- Nb1 Si4 Ti2 V1 [#47], -4.5% biaxial (010) strain at constant perpendicular cell length: PET-OMat-S (machine-learned potential) energy relative to the unstrained cell 85.82 meV/atom, mean in-plane stress, positive in tension -23.37 GPa
- Ag1 F6 S16 Sb1 [#15], external pressure of 0.5 GPa: DFT-LDA mean electron effective mass 2.81 m_e
- Al1 Nb2 [#139], with the lattice vectors of Nb2In: r2SCAN meta-GGA elastic constant C13 57.00 GPa, elastic constant C33 131.4 GPa, elastic constant C44 64.13 GPa, Poisson's ratio (Hill average) 0.281, longitudinal speed of sound in a polycrystal 5.132 km/s, transverse speed of sound in a polycrystal 2.830 km/s
- Ca1 O6 Pd1 Se2 [#15]: DFT (PBEsol) formation energy -1.34 eV/atom
- Cr4 Mo1 N3 [#194]: LAK computed band gap 0.00 eV
- O5 Pd2 Y2 [#84]: r2SCAN meta-GGA bulk modulus 158 GPa
- C6H12N2S4 [#2], external pressure of 2 GPa: mTASK (remark: doubtful) hole mass (harmonic mean over directions) 1.865 m_e
- Cu1 P1 Zr3 [#63]: r2SCAN meta-GGA volume 19.7 Å³/atom
- Fe4 Ir1 Ti5 [#123]: DFT (PBEsol) elastic constant C13 152.1 GPa, elastic constant C33 340.4 GPa, elastic constant C44 75.39 GPa, largest spin moment on one atom 0.416 μB, Poisson's ratio (Hill average) 0.320, longitudinal speed of sound in a polycrystal 6.251 km/s
- ordered In0.5Al1.5NSb [#35]: PET-OMAD-S (machine-learned potential) lowest optical phonon at the zone centre (negative if imaginary) 66.20 cm⁻¹
- C1 Si3 Sn4 [#38], -0.5% biaxial strain parallel to (001): r2SCAN meta-GGA volume 24.2 Å³/atom
- GdScO3 [P63/mmc]: DFT (PBEsol) largest spin moment on one atom 6.768 μB
- Mo3 Re1 S6 Te2 [#8]: mBEEF (remark: doubtful: it includes the strain energy of another functional's geometry) formation energy -0.53 eV/atom
- Pt3Cu5 [Cmmm]: DFT (PBEsol) formation energy -0.12 eV/atom
- Cd1 O4 Sn1 Zn1 [#51], under uniaxial strain of -3% in the [001] direction: DFT (PBEsol) mean electron effective mass 0.16 m_e
- AuSb3O6 [P2/m]: SevenNet-l3i5+D3(BJ) (machine-learned potential) (remark: without LO-TO splitting) highest zone-center phonon frequency 553 cm-1
- AlSiGe2C3N [Pm]: DFT-LDA mean electron effective mass 0.37 m_e
- ordered CsLaTe0.5Se1.5 [#156], +2% biaxial strain parallel to (11-20): r2SCAN meta-GGA hole mass (harmonic mean over directions) 0.769 m_e, energy relative to the unstrained cell 5.392 meV/atom, mean in-plane stress, positive in tension 1.151 GPa
- Br2 Ge1 La2 [#164], under +3.38% shear between [1-100] and [11-20]: MACE-MPA-0+D3(BJ) (machine-learned potential) energy relative to the unstrained cell 1.894 meV/atom, shear stress 0.557 GPa
- Nb7 Ni1 [#229]: PET-OMat-S (machine-learned potential) longitudinal speed of sound in a polycrystal 5.101 km/s, transverse speed of sound in a polycrystal 1.980 km/s, elastic Debye temperature 257.9 K
- Ru3 Ti1 [#221]: PBEsol+SOC density of states within about 0.2 eV of the Fermi level 1.166 states/eV per atom, mean Fermi velocity 4.258 10⁵ m/s, Young's modulus (Hill average) 305.8 GPa, elastic constant C11 380.9 GPa, elastic constant C12 220.9 GPa, elastic constant C44 149.6 GPa
- YAu2GaAl [P4/nmm], -1.6% biaxial strain in the (001) plane: PET-MAD-S 1.6 (machine-learned potential) volume 19.2 Å³/atom
- YNi2Ga [P63/mmc]: PET-OMat-S (machine-learned potential) lowest optical phonon at the zone centre (negative if imaginary) 78.74 cm⁻¹
- Ag2 S4 Sn1 Sr1 [#23], under uniaxial strain of -1.6% in the [010] direction: N12-SX computed band gap 1.13 eV